First-principles data

SevenNet-l3i5 (machine-learned potential) run on MgGeTeO6 (space group P312) (remark: without LO-TO splitting) finished: highest-frequency Γ mode without LO–TO splitting = 669 cm-1
DFT-PBEsol run on CdMnSi (space group P4/nmm, #129) (remark: not the ground state) finished: computed band gap E_g = 0.00 eV
DFT-HSE06 run on La2NbO8Ta (space group C2, #5), +1.6% biaxial strain in the (100) plane finished: computed band gap E_g = 5.55 eV
rVV10 run on HfSSe7Sn3 (space group P3m1, #156) finished: volume = 26.3 Å3/atom
rSCAN run on FeIr2Mo (space group Pmmm, #47) (remark: not the ground state) finished: magnetic moment = 0.69 μ_B/atom
r2SCANh run on F3H6O3V (space group R3m, #160) finished: computed band gap E_g = 2.75 eV
WC run on CdPbS4Tl2 (space group I-42m, #121) finished: harmonic mean of the directional hole effective masses = 0.563 m_e
DFT-r2SCAN run on NpCl3 (space group P63/m), +1.5% uniaxial strain along [0001] finished: strong-absorption onset (α = 10 μm⁻¹) = 3.951 eV, reflectance at 589 nm = 12.13 %, index of refraction n for 589 nm light = 2.068, Im(ñ) at 589 nm = 0.021, index of refraction n for 193 nm light = 2.525, Im(ñ) at 193 nm = 0.445